Simulation summary

With r2SCAN+rVV10, we obtain for As1 Cd1 I1 Zn1 (No. 33) a volume per atom of 30 Å³ per atom. With DFT-r2SCAN, we obtain for B4 Os4 Sr1 (No. 86) a volume per atom of 13 Å³ per atom.